Calculated properties

Na3Er2TmTe6 (C2/m) | r2SCAN+rVV10 | electron density of states mass 1.3 m_e | effective density of conduction states at 300 K 3.7e+19 per cm³ | distance to the next conduction band 0.31 eV | hole mass 0.50 m_e | hole density of states mass 1.0 m_e | effective density of valence states at 300 K 2.7e+19 per cm³